First-principles data

Task: estimate the r2SCAN+rVV10 result for the reaction Zn(C2H5)2(g) → ZnC2H5* + C2H5* (dissociative adsorption; ZnC2H5 goes to the Al adatom and C2H5 to the Al rest atom) at an adatom and the nearest rest atom (bare Al and bare Al) on clean (0001) face of AlN in the (2×2) aluminum-adatom phase (1.00 nm² surface cell) (remark: its k-points omit Γ, so the gap may be too wide).
Answer: computed thin-slab band gap with surface states for the starting surface 1.50 eV and computed electronic gap of the thin slab model with its surface states after reaction and before any product desorbs 1.02 eV

Task: estimate the harmonic transition-state theory on r2SCAN+rVV10//rev-vdW-DF2 result for the elementary step HfF₄* + H* → HfF₃* + HF* on Hf/N-terminated HfN(100) (remark: the same calculation in rev-vdW-DF2 missed its lab check on barriers; a lower path, on which other bonds change too, may exist; freeing the products takes more than this barrier; a lower minimum lies just before the saddle; only an estimate, as no saddle converged; a reactant or product has no intact minimum).
Answer: log10 of the site-normalized forward rate constant in s⁻¹ at unit coverages, 200 °C -19.2, log10 of the site-normalized forward rate constant in s⁻¹ at unit coverages, 300 °C -13.4 and log10 of the site-normalized forward rate constant in s⁻¹ at unit coverages, 400 °C -9.3

Q: What does r2SCAN give for an O atom (bonded to 1 In and 3 Zn; 3.11 Å from the defect) at interstitial H (charge -1; as a hydroxyl; nearest metals Zn at 2.5 Å, Zn at 2.6 Å, Zn at 2.7 Å, Zn at 2.7 Å and Zn at 2.8 Å) in amorphous In-Zn oxide (In:Zn = 1:3) (remark: such values missed their lab check; a learned potential made the glass; it may ionize in a larger cell; metals trap two of the electrons, and in HSE06 such forms are almost never as stable as charge +1; includes a lasting rearrangement of the glass)?
A: The C_Q (e²qQ/h) of ¹⁷O is 1.98 MHz and the ηQ is 0.86.

Q: What does HSE06 on r2SCAN geometries give for an In atom (bonded to 5 O and 1 H; to 6 O without the defect; 2.36 Å from the defect) (the higher in coupling of 2 such) at an O vacancy holding two H (charge +2; as one H on metal and a hydroxyl; the missing O was bonded to 2 In and 2 Ga; nearest metals Ga at 1.8 Å, In at 2.4 Å, Ga at 2.4 Å, In at 2.4 Å and Ga at 3.4 Å) in amorphous In-Ga-O with In:Ga = 3:1 (remark: such values missed their lab check, which had only other elements; a learned potential made the glass)?
A: The ¹¹⁵In nuclear quadrupole coupling constant (C_Q) is -254 MHz.

Task: estimate the HSE06 on r2SCAN+rVV10 geometries result for wurtzite GaN alloyed with Gd at 33.3% of the cation sites ((0001) film biaxially strained by 0%, one Ga₃₂Gd₁₆N₄₈ SQS, P reversal in 48 f.u., lowest path found, path unconstrained) (remark: not checked against measurements).
Answer: ΔEsw (switching barrier) 38.8 meV per formula unit

Q: What does PBEsol on rescaled r2SCAN geometries give for interstitial Br in Ti2N (P42/mnm) (most stable site, Br taken from Br2 gas) (remark: not checked against measurements)?
A: The solution energy without ZPE correction is 3.52 eV and the solution energy including r2SCAN zero-point energy is 3.56 eV.

Q: What does rev-vdW-DF2 give for *(CH₃)₂NNH₂ → *CH₃N(CH₂)NH₂ + *H on Mo(110) predosed with chlorine to 8.0 atoms nm⁻² (1.12 nm² surface supercell) (remark: this method missed its lab check on clean surfaces' barriers; the layer rearranges into a higher form than its reference, and a lower one may exist; the barrier may be too high, as the path starts above the reactants' lowest state)?
A: The Ea from the adsorbed reactant is 1.02 eV.

Q: What does HSE06 on r2SCAN geometries give for boron-doped Si₃Ge (P-4m2) containing 3.8×10²⁰ cm⁻³ of substitutional B_Si (1.04% of that sublattice) (ordered alloy, periodic neutral doping, site next to 4 Si atoms, host r2SCAN lattice (no dopant-induced strain), site symmetry -42m, without spin-orbit coupling) (remark: not checked against measurements; another form is close in energy, and other methods may prefer it)?
A: The penetration of the Fermi level into the valence band of the impurity-free host with as many holes in a uniform negative background is 0.186 eV.

Task: estimate the HSE06 ΔSCF on r2SCAN geometries result for an In atom (neighbours O at 2.06, 2.08, 2.10 and 2.10 Å; nearest metal Ga at 3.19 Å; 3.4 Å from the defect) at interstitial H (charge +1; as a hydroxyl; nearest metals Ga at 2.4 Å, Zn at 2.6 Å, Ga at 2.7 Å, Ga at 3.3 Å and In at 3.4 Å) in a-InGaZnO (In:Ga:Zn = 1:2:1) (remark: not checked against measurements; a learned potential made the glass; without the cell's charged background, about 0.2 eV higher per unit of positive charge).
Answer: In 3d BE shift vs. mean In BE of the defect-free film 1.05 eV

Task: estimate the r2SCAN+rVV10//rev-vdW-DF2 result for adsorbed Rh(CH₂CHCH₂)₂ on Rh(111) with preadsorbed N at 3.8 atoms/nm² (1.57 nm² surface supercell) (remark: the same calculation in rev-vdW-DF2 missed its lab check on clean surfaces; the slab's lower magnetic state isn't used).
Answer: formation energy (reference species: Rh(s), CH₄(g), H₂(g)) 5.50 eV

Q: What does LC-ωPBE-D3(BJ)/SMD//B3LYP-D4 give for the aqueous SiH₂(GeH₃)-GeH₃ + HF reaction (Si–Ge cleavage, SiGe cluster model) (no further explicit waters, etchant at 1 mol/L, direct path with no adduct) (remark: this method missed its lab check)?
A: The Gibbs free energy of the reactant complex relative to the separated reactants at 25 °C is 21.9 kJ/mol, the Gibbs energy at 25 °C of the activated complex (forming Si···F, breaking Si···Ge, transfer of H) minus that of the isolated reactants is 190.0 kJ/mol and the Gibbs free energy of the product complex relative to the separated reactants at 25 °C is -63.7 kJ/mol.

Q: What does RPBE give for Ru substituting for Al at the coincidence interface of NiAl(110) with Ru(0001) (Γ = 1/0.93 atoms/nm², 8:15 interface supercell, twisted by 30°, Ru lattice strained -0.2% and -2.2%) (remark: not checked against measurements; an idealized interface, with no sites tried inside the Ru)?
A: The ΔE_seg for the lowest-energy segregation site, bulk NiAl substitutional reference (negative = attractive) is -0.25 eV.

Task: estimate the PBEsol result for N impurity at the bcc W Σ9 (114)[11̄0] symmetric tilt GB (1.17 at/nm² of solute) (remark: the same calculation in r2SCAN missed its lab check).
Answer: energy change on moving the solute from its most stable bulk W site to the most stable segregation site (negative if bound) -2.53 eV

Task: estimate the r2SCAN-D4/SMD//B3LYP-D4 result for the conversion of H₂O and Hf(OH)₃(NH₂) to NH₃ and Hf(OH)₄ in an aqueous medium (un-ionized molecules at 1 M in pure water, without explicit solvation) (remark: checked against only a few measurements).
Answer: reaction free energy at 25 °C -73.1 kJ/mol

Task: estimate the RPBE on r2SCAN geometries result for Re on Ti's site in amorphous Ti35Al15N50 (mean over sites) (remark: not checked against measurements; a learned potential made the glass; some hops differ from the host atom's; some hops don't start from their lowest state; sites were chosen for an easy hop of the host's atom).
Answer: vacancy binding energy, Eb, with a neighbouring Ti vacancy (positive if attractive) -0.01 eV and vacancy-hop activation energy relative to Ti self-diffusion (migration barrier difference minus binding energy) 0.31 eV

Task: estimate the optB86b-vdW on r2SCAN geometries result for manganese diffusion via vacancies in C1 Nb1 (Fm3̄m) (substitutional on the C site, paired with V_C) (remark: not checked against measurements).
Answer: vacancy–solute binding energy, positive for attraction 0.10 eV